Calculated properties

Compound	Symmetry	System	Method	Remark	Result
a-InGaZnO$_4$	-	O atom (bonded to 1 In, 1 Ga and 2 Zn; 3.92 Å from the defect) at an O vacancy holding one H (charge +1; as H on metal; the missing O was bonded to 1 In, 2 Ga and 1 Zn; nearest metals Zn at 2.0 Å, Ga at 2.2 Å, In at 2.3 Å, Zn at 3.3 Å and Ga at 3.4 Å)	DFT (r2SCAN)	such values missed their lab check; a learned potential made the glass; includes a lasting rearrangement of the glass	nuclear quadrupole coupling constant C_Q of ¹⁷O 2.02 MHz; electric field gradient asymmetry parameter 0.72
a free-standing (001) film of 6 cation layers cut from monoclinic (P21/c) HfO2	-	with 1 × (O replaced by NH) on each face per 26 Å² cell	r2SCAN on r2SCAN+rVV10 geometries	not checked against measurements	surface energy (mean of both faces, relative to the crystal and free NH3 and H2O at 0 K) 2.42 J/m2; E$_{rel}$ w.r.t. bulk monoclinic P21/c, NH$_3$(g) and H$_2$O(g) at 0 K 664.3 meV per cation; reaction energy relative to the bare film per O replaced by NH, with NH$_3$ consumed and H$_2$O released (negative if favorable) 1.078 eV
Ge(111):H, one H on each top Ge atom, after substituting I for 7.2 H per nm²	-	1.25 nm² cell	r2SCAN+rVV10	from a provisional projection	mean ICOHP per I-Ge bond, added I with 1 Ge neighbors -5.17 eV; ICOBI bond index of the I–Ge bonds, averaged over added I with Ge coordination number 1 0.96
near-interface oxygen vacancy in a-Al$_2$O$_3$/a-InGa$_3$Zn$_2$O$_8$	-	3.2 Å into the amorphous Al2O3 from interface 1, at a site bonded to 4 Al	TASK	one site in one model; a lower structure may be missing; the same calculation in HSE06 missed its lab check	effective U for charge state +1 -0.29 eV
an isolated pair of neutral B and Ir atoms	-	lowest electronic state found, classical scattering by the repulsive part of the potential, by centre-of-mass energy	scalar-relativistic ωB97M-V	not checked against measurements	transport cross section at 100 eV 2.49 Å²; transport cross section at 300 eV 1.50 Å²; transport cross section at 1000 eV 0.730 Å²; transport cross section at 3000 eV 0.334 Å²
bare Pt(111)	-	HfCl4 adsorbed on a full inhibitor layer of trimethoxy(propyl)silane (bound by Si(nPr)(OMe)3 → SiC6H15O3* + ½ H2; 1.8 per nm²), 1.67 nm² cell	rev-vdW-DF2//r2SCAN+rVV10	not checked against measurements	ΔE$_{ads}$ for the molecularly adsorbed state (negative = stable) -1.13 eV
amorphous SiO$_2$ surface with OH at an areal density of 4.1 nm⁻²	-	O atom (in ClH2OSi; bonded to H and Si; donating an H bond to O) of the adsorbed product of the step O-SiHCl2* + H2O → O-SiHCl(OH)* + HCl (earlier: SiHCl3 binds at O-H and loses Cl as HCl), coverage 0.69 per nm²	r2SCAN+rVV10	one small patch, and a learned potential made the glass; the surface is metastable, as it has a lower form; the product may have lower forms	O-H bond distance 0.98 angstrom; O-Si bond distance 1.61 angstrom; r(H···O) as hydrogen-bond donor 1.83 angstrom; Δz above the uppermost heavy atom of the adsorbate-free surface 1.0 angstrom
surface reaction cyclo[CH$_2$CH$_2$CH$_2$CHCH](ads) → cyclo[CH$_2$CH$_2$CHCHCH](ads) + H(ads) on PtSi(011) (Si termination, b < a < c setting)	-	-	harmonic transition-state theory on rev-vdW-DF2	this method missed its lab check on barriers; no saddle, as the path falls straight to the products	log10 of the forward rate constant in s⁻¹ at 200 °C 2.2; log10 of the forward rate constant in s⁻¹ at 300 °C 4.1; log10 of the forward rate constant in s⁻¹ at 400 °C 5.5; log10 of the backward rate constant in site⁻¹ s⁻¹ at 300 °C and unit coverages 2.9; log10 of the reactive sticking probability at 300 °C 0.0
amorphous hydrogenated silicon nitride (SiN:H) with 20 atomic percent hydrogen (simulation cell Si$_{44}$N$_{62}$H$_{26}$)	-	reaction Si-N + H2S → Si-SH + H-N of one molecule with one Si-N bond, at the bond with the lowest transition state found	r2SCAN+rVV10	barely checked against measurements; the glass is a bond-switching model; probably about 0.2 eV too low, to judge by coupled cluster on molecules	activation energy relative to the molecule's lowest-energy state next to the bond 0.18 eV
hydroxylated monoclinic ZrO$_2$(-111) with 4.5 bridging OH nm⁻²	-	reaction [C2H5O]* + MoO2Cl2 → Cl* + [C2H5O]MoO2Cl at a full inhibitor layer of ethanol (bound by EtOH + OH* → C2H5O* + H2O; 4.5 per nm²), 1.33 nm² cell, gas at 10 Pa	transition-state theory on ωB97M-V//r2SCAN+rVV10	not checked against measurements; no saddle was found; other bonds change too; the products lie above the transition state; with estimated vibrations	log10(r$_{net}$ / s⁻¹) per site at 250 °C, competing reactions neglected 0.1; log10(r$_{net}$ / s⁻¹) per site at 400 °C, competing reactions neglected 4.0; log10(r$_{net}$ / s⁻¹) per site at 550 °C, competing reactions neglected 4.1
gas-phase bond cleavage of SiH$_2$=NH giving SiHNH + H	-	parent molecule: silanimine	B2GP-PLYP-D3(BJ)//ωB97X-D3(BJ)	not checked against measurements	ΔE$_{diss}$(0 K) 3.36 eV
N-doped Pca2₁ HfO$_2$ with N substituting on 3.12% of the anion sublattice and compensating O vacancies on 1.56% of O sites	-	(111) film at +2% biaxial strain, Hf32O61N2 cell, single domain, axis 1 the long one and 3 along the polarization as counted from fluorite	r2SCAN+rVV10	not checked against measurements	effective piezoelectric coefficient d$_{33}$,f of a clamped film along the film normal -0.53 pm/V
the gas-phase dissociative ionization e⁻ + Rh(EtCp)(C2H4) → Rh(EtCp) + C2H4⁺ + 2 e⁻	-	-	ωB97M-V//ωB97X-D3(BJ)	not checked against measurements	minimum energy thermochemically required for the reaction at 0 K 12.00 eV
alpha-alumina	R-3c	indium atom occupying an aluminum lattice site, charge +1, spin 1/2, about C1 symmetry, nucleus: Al with 6 O at 1.82 to 1.96 Å, 1.95 Å from the atom with the most spin	r2SCAN on HSE06 geometries	the sign means little, as η is near 1	quadrupole coupling constant C$_Q$(²⁷Al) 3.42 MHz
non-crystalline In–Ga–Zn oxide with [In]:[Ga]:[Zn] = 2:2:1	-	O atom (bonded to 2 In and 1 Ga at 1.86 to 2.10 Å), defect-free, quenched sample 6	DFT (r2SCAN)	such values missed their lab check; a learned potential made the glass	nuclear quadrupole coupling constant C_Q of ¹⁷O 4.88 MHz; electric field gradient asymmetry parameter 0.64
TiF$_3$* → TiF$_2$* + F* on the Al-terminated Al$_3$Ti(110) surface	-	-	r2SCAN+rVV10//rev-vdW-DF2	the same calculation in rev-vdW-DF2 missed its lab check; may include the slab's own magnetism	E$_a$ from the adsorbed reactant 0.77 eV
Cl_O in amorphous In-Ga-Zn-O (In:Ga:Zn = 1:1:2)	-	at an O site originally bonded to Zn at 1.93 Å, Zn at 2.01 Å, In at 2.08 Å, Zn at 2.11 Å, Fermi level at the conduction band minimum, against ½Cl2 and ½O2	DFT (r2SCAN)	a learned potential made the glass; not checked against measurements; one site in one model	charged-state formation energy (q = +1) 0.95 eV
reaction of adsorbed SiCl with adsorbed H to give adsorbed HCl and adsorbed Si on the Si-terminated (110) surface of Mo$_5$Si$_3$	-	-	rev-vdW-DF2	this method missed its lab check	transition-state energy relative to the separately adsorbed reactants 2.00 eV
P substituting for Ni at the Σ3 (111)[1-10] symmetric tilt grain boundary in CsCl-type NiAl	-	7.04 solute atoms per nm²	PBEsol + Landauer transport	the same calculation in r2SCAN missed its lab check on pure metals' clean boundaries; the solute changed the boundary's structure; may not be converged	increase in resistance-area product over the clean boundary 0.288 fΩ m²; RA 0.968 fΩ m²; average probability of electron reflection 51.2 %; Landauer G/A 0.5288 ×10¹⁵ S/m²
gas-phase dissociative ionization e⁻ + ZnEt(NMe2) → Zn(NMe2) + C2H5⁺ + 2 e⁻	-	-	r2SCAN-D4//ωB97X-D3(BJ)	not checked against measurements	minimum energy thermochemically required for the reaction at 0 K 11.01 eV
gas-phase ion-pair formation e⁻ + WO2(OEt)2 → WO2(OEt)⁻ + OEt⁺ (rearranged) + e⁻	-	-	r2SCAN-D4//ωB97X-D3(BJ)	not checked against measurements	minimum energy thermochemically required for the reaction at 0 K 9.15 eV
Cu$_2$O(100) with a bridging OH density of 5.6 nm⁻², as a model of the native oxide on Cu	-	H2O adsorbed on a full inhibitor layer of butanethiol (bound by BuSH + OH* → C4H9S* + H2O; 5.6 per nm²), 1.43 nm² cell, gas at 10 Pa	transition-state theory on r2SCAN+rVV10	this method missed its lab check on layers' densities and losses	base-10 logarithm of the equilibrium fractional coverage of the intact adsorbate at 250 °C, without reactions -8.0
non-crystalline In–Ga–Zn oxide with [In]:[Ga]:[Zn] = 2:1:2	-	O atom (bonded to 3 In and 1 Ga; 3.11 Å from the defect) at an O vacancy (charge 0; the missing O was bonded to 1 In, 1 Ga and 2 Zn; nearest metals Zn at 1.6 Å, Ga at 1.8 Å, Zn at 1.8 Å, In at 2.9 Å and Zn at 3.4 Å)	DFT (r2SCAN)	not checked against measurements; a learned potential made the glass; with the core hole its sign may differ	O 1s XPS binding energy shift (initial-state approximation) referenced to the mean of all O sites in the defect-free film -0.30 eV; initial-state O 1s core-level shift (CLS) from the same atom's binding energy in the pristine structure -0.15 eV
the gas-phase dissociative electron attachment e⁻ + NbF4 → NbF3 + F⁻	-	-	CCSD(T)//ωB97X-D3(BJ)	not checked against measurements; a ground state's spin is unsure	minimum energy thermochemically required for the reaction at 0 K 2.36 eV